First-principles data

compound	symmetry	case	method	remark	result
Cs2UI6	P-3m1, No. 164	-	SOGGA11	doubtful	density of states within about 0.2 eV of the Fermi energy 1.110 states/eV per atom; near-E_F spin polarization 100 %
Sc4AuAg2Cd	R-3m, No. 166	+3% uniaxial deformation along [0001], cell otherwise fixed	PBEsol	-	density of states within about 0.2 eV of the Fermi energy 0.906 states/eV per atom; strain energy 8.629 meV per atom; tension-positive uniaxial stress 4.398 GPa
MoTiS2Se2	P-6m2, No. 187	-	SCAN	-	density of states within about 0.2 eV of the Fermi energy 0.415 states/eV per atom
CuZnO2	P3m1, No. 156	uniaxial strain ∥ [1-100]: +1%	r2SCAN+rVV10	-	density of states within about 0.2 eV of the Fermi energy 0.677 states/eV per atom; ⟨v_F⟩ 2.180 10⁵ m/s
La4AsP2Se	P2/m, No. 10	-	AM05	-	density of states within about 0.2 eV of the Fermi energy 0.290 states/eV per atom
hafnium triselenide	P21/m, No. 11	-3% (001) biaxial strain, out-of-plane dimension fixed	r²SCAN	-	density of states within about 0.2 eV of the Fermi energy 0.090 states/eV per atom
SrCu3O4	P4/mmm, No. 123	-	MS1	-	density of states within about 0.2 eV of the Fermi energy 0.238 states/eV per atom; highest spin magnetic moment among all atomic sites 0.634 μ_B
Hf3Ti3Ge2Si	P-62m, No. 189	-	LDA	-	density of states within about 0.2 eV of the Fermi energy 0.532 states/eV per atom
Sc2Bi2TeSe	P4mm	-1% biaxial strain in the (100) plane	r²SCAN	-	density of states within about 0.2 eV of the Fermi energy 0.140 states/eV per atom; strain energy 1.530 meV per atom; average in-plane stress (tensile positive) -0.923 GPa
TiTa4Hf5	P4/mmm	-	vdW-DF2	-	density of states within about 0.2 eV of the Fermi energy 1.750 states/eV per atom
Ba2Zn7Ge	P-4m2, No. 115	at the lattice parameters of Ba2Zn7Cd	vdW-DF-C09	-	density of states within about 0.2 eV of the Fermi energy 0.651 states/eV per atom
trigonal barium silicide	-	uniaxial strain ∥ [1-100]: -2%	PBEsol	-	density of states within about 0.2 eV of the Fermi energy 0.355 states/eV per atom; ⟨v_F⟩ 5.953 10⁵ m/s; strain energy 2.973 meV per atom; tension-positive uniaxial stress -1.839 GPa
Ba3Ge2Si2	Immm, No. 71	-	r²SCAN	-	density of states within about 0.2 eV of the Fermi energy 0.503 states/eV per atom
Ba2CoAuN	P4/mmm	-	PBEsol	-	density of states within about 0.2 eV of the Fermi energy 0.456 states/eV per atom
Hf3GeN	Cmcm, No. 63	-1.6% biaxial strain parallel to (100)	r²SCAN	-	density of states within about 0.2 eV of the Fermi energy 0.376 states/eV per atom; strain energy 8.380 meV per atom; average in-plane stress (tensile positive) -5.164 GPa
Sc3O	P63/mcm, No. 193	-	PBEsol	-	density of states within about 0.2 eV of the Fermi energy 1.000 states/eV per atom; Hill-averaged shear modulus G_H 55.38 GPa; Young's modulus (Voigt–Reuss–Hill average) 136.8 GPa; elastic tensor component C11 154.5 GPa; elastic tensor component C12 58.50 GPa; elastic tensor component C13 39.02 GPa
Ir9Pt	P-6m2	-	PBEsol	-	density of states within about 0.2 eV of the Fermi energy 1.251 states/eV per atom
Hf4MoIr3	I4/mmm	-	r²SCAN	-	density of states within about 0.2 eV of the Fermi energy 0.336 states/eV per atom; Hill-averaged shear modulus G_H 93.15 GPa; Young's modulus (Voigt–Reuss–Hill average) 243.8 GPa; elastic tensor component C11 340.6 GPa; elastic tensor component C12 166.1 GPa; elastic tensor component C13 129.5 GPa
Nb2Ru	P-3m1	-	LDA	-	density of states within about 0.2 eV of the Fermi energy 0.497 states/eV per atom
Sr2WO4	I4/mmm	-	vdW-DF3-opt2	-	density of states within about 0.2 eV of the Fermi energy 0.333 states/eV per atom
Zr5Zn2C3	R-3m	-	PBEsol	-	density of states within about 0.2 eV of the Fermi energy 0.616 states/eV per atom
FeNiAl2	P4/mmm, No. 123	-	PBEsol+SOC	-	density of states within about 0.2 eV of the Fermi energy 0.570 states/eV per atom
CoFe7	Fm-3m	-	PBEsol+SOC	-	density of states within about 0.2 eV of the Fermi energy 1.278 states/eV per atom; highest spin magnetic moment among all atomic sites 2.580 μ_B; max. abs. orbital moment on a single atom 0.115 μ_B
niobium(II) sulfide	P-6m2, No. 187	-2% biaxial strain parallel to (10-10)	HSEsol	-	density of states within about 0.2 eV of the Fermi energy 0.464 states/eV per atom; ⟨v_F⟩ 7.207 10⁵ m/s; strain energy 15.53 meV per atom; average in-plane stress (tensile positive) -8.710 GPa
La6InGa2	P-62m, No. 189	-	PBEsol	-	density of states within about 0.2 eV of the Fermi energy 0.858 states/eV per atom; Hill-averaged shear modulus G_H 16.38 GPa; Young's modulus (Voigt–Reuss–Hill average) 44.02 GPa; elastic tensor component C11 67.87 GPa; elastic tensor component C12 43.98 GPa; elastic tensor component C13 34.97 GPa
Sr2RhCdN	P4/mmm	-2% uniaxial strain along [001]	r²SCAN	-	density of states within about 0.2 eV of the Fermi energy 0.376 states/eV per atom; strain energy 7.358 meV per atom; tension-positive uniaxial stress -4.880 GPa
Eu2PBr	R-3m, No. 166	uniaxial strain ∥ [11-20]: -1%	PBEsol	doubtful: the average over energy may be far from the value at the Fermi level itself, and can even change the other way	density of states within about 0.2 eV of the Fermi energy 2.489 states/eV per atom
Sc2TaCo	Imm2, No. 44	+1% biaxial strain parallel to (010)	AM05	-	density of states within about 0.2 eV of the Fermi energy 0.932 states/eV per atom; ⟨v_F⟩ 2.523 10⁵ m/s
Au6Cu2Zn	Fmmm	-	LDA+SOC	-	density of states within about 0.2 eV of the Fermi energy 0.324 states/eV per atom
CePt4In	F-43m	+2% biaxial strain in the (001) plane, other dimensions held	r2SCAN+SOC	doubtful: the average over energy may be far from the value at the Fermi level itself, and can even change the other way	density of states within about 0.2 eV of the Fermi energy 0.981 states/eV per atom
Y2Cu2Se	P-6m2, No. 187	at the lattice parameters of Y2Cu2Te	OFR2	-	density of states within about 0.2 eV of the Fermi energy 0.581 states/eV per atom
GdCoPb5	P4/mmm, No. 123	+2% (001) biaxial strain, out-of-plane dimension fixed	HSE06	-	density of states within about 0.2 eV of the Fermi energy 0.483 states/eV per atom; highest spin magnetic moment among all atomic sites 7.224 μ_B; strain energy 7.106 meV per atom; average in-plane stress (tensile positive) 1.916 GPa